1. In3Ga2P2As3 (Cm): HSE06 lattice constant a 13.72 Å, lattice constant b 4.127 Å, lattice constant c 10.14 Å